Calculated properties

Formula, Case, Theory, Remark, ΔE_mix vs. isostructural 2D CdMnCl4 and 2D CdMnBr4 [meV/atom]
CdMnBr3Cl, sheet, PBE, doubtful: it includes the strain energy of another functional's geometry, 1.014